First-principles data

formula; space group; system; functional; remark; result
adsorbate-free InSb(110); -; "reaction AsH3(g) → AsH2* + H* (dissociative adsorption; AsH2 goes to the In atom and H to the Sb atom) at two bonded surface atoms (bare In and bare Sb), in-plane supercell area 1.80 nm²"; r²SCAN+rVV10; -; "Bader atomic charge Q(Sb) of the reacting atom in the transition-state structure -0.29 e; Bader atomic charge Q(In) of the reacting atom in the transition-state structure 0.58 e; Bader atomic charge Q(As) of the reacting atom in the transition-state structure 0.33 e; Bader atomic charge Q(H) of the reacting atom in the transition-state structure -0.20 e"
gallium(III) nitride; -; Cd-on-Ga substitution adjacent to a Mg-on-Ga substitution, charge 0, spin 1, about Cs symmetry, nucleus: Mg with 4 N at 2.02 to 2.06 Å, part of the defect, 2.06 Å from the atom with the most spin; HSE06; the isotropic part lacks core polarization; "²⁵Mg Fermi contact term a_iso 2.32 MHz; b(²⁵Mg) = (A∥ − a)/2 -0.31 MHz"
Al_3 supported on the 0.5 ML (2×1) phase of O chemisorbed in the threefold hollows of Mo(110); -; lowest-energy isomer located, incl. any surface reaction; r²SCAN+rVV10; it reacts with the surface, and a lower structure may well be missing; "r_min(Al-Al) within the cluster 2.57 Å; shortest adsorbate–O(surface) distance 1.72 Å; total Bader charge of the cluster 4.17 e; sum of the Hirshfeld spin moments of the cluster atoms 0.0 μB; E_adh (vs. isolated cluster at its as-adsorbed geometry, positive if bound) 9.01 eV"
Ge(100)-p(2×2) (clean, buckled dimers); -; "N atom (in C6H18N3Zr; bonded to 2 C and Zr; one of 2 alike) of the adsorbed product of the step Zr(NMe2)4 → Zr(NMe2)3* + NMe2*, adsorbate coverage of 0.78 per nm²"; r²SCAN ΔSCF on r²SCAN+rVV10 geometries; "not checked against measurements; the product may have lower forms"; "N 1s CLS (reference: N coordinated to 2 C and 1 Zr in a free Zr(NMe2)4 molecule) 0.29 eV; initial-state effect on the N 1s XPS shift from N bound to 2 C and Zr in the free Zr(NMe2)4 molecule 1.91 eV; screening part of the nitrogen 1s chemical shift, ref. N bound to 2 C and Zr in gaseous TDMAZ -1.62 eV"
Hf(NH2)CpCl3 adsorbed on Hf/N-terminated HfN(100); -; -; optB88-vdW//rev-vdW-DF2; the same calculation in rev-vdW-DF2 missed its lab check; formation energy w.r.t. Hf(s) + CH4(g) + HCl(g) + NH3(g) + H2(g) -4.86 eV
reaction WOF4(g) + 3 HCOOH(g) → W(s) + 3 CO2(g) + H2O(g) + 4 HF(g); -; -; ωB97M-V with measured sublimation enthalpies; this method missed its lab check; reaction enthalpy ΔH at T = 298 K 0.98 eV
amorphous ternary oxide containing indium and gallium in a mole ratio of 1 to 1; -; In atom (bonded to 5 O at 2.07 to 2.25 Å) (the lower in coupling of 2 such), quenched structure 8, no defects; LAK on r²SCAN geometries; "such values missed their lab check, which had only other elements; a learned potential made the glass; the sign means little, as η is near 1"; C_Q(¹¹⁵In) 257 MHz
ruthenium monosilicide; Pm-3m; under [211] uniaxial tensile stress; r2SCAN; -; "lateral strain in the [01-1] direction at 1% elongation -0.3 %; lateral strain in the [01-1] direction at 2.5% elongation -0.6 %; lateral strain in the [01-1] direction at 5% elongation -1.2 %"